1. B33 NiTi, ε$_{biax}$ = -1.5% in the (001) plane, all other strains zero: r2SCAN (remark: without LO-TO splitting) highest Γ-point phonon frequency 274 cm⁻¹
2. CaAlYZn in P4mm, tetragonal: PBEsol (remark: without LO-TO splitting) highest Γ-point phonon frequency 225 cm⁻¹
3. RbLiTiF6 in P312: SCAN+rVV10 calculated E$_{gap}$ 5.61 eV
4. HfSnS2Se2 in Imm2: AM05 (remark: doubtful: the gap is so narrow that the bands may be crossed or inverted) calculated E$_{gap}$ 0.03 eV